formula & space group & functional & highest Ni on-site moment magnitude within atom-centered spheres [μ_B] \\
\hline
NiF3 & R-3 & hybrid DFT (HSE06) & 1.73 \\